Computed values

HSE run on 2H-MoS2 (P63/mmc), C on S's site next to a vacancy of S, 2H polytype, at the measured lattice, charge -2, C3v symmetry finished: interatomic distance d_C–Mo from the defect C, averaged over 3 adjacent Mo atoms = 1.966 Å